DFT results

monoclinic Sc6CN2 (space group C2/m, no. 12) / LAK (remark: doubtful: it includes the strain energy of another functional's geometry) / formation energy per atom -1.09 eV/atom
Cs2TeCl4Br2 (space group I4/mmm) / PET-OMAD-S (machine-learned potential) / formation energy per atom -1.32 eV/atom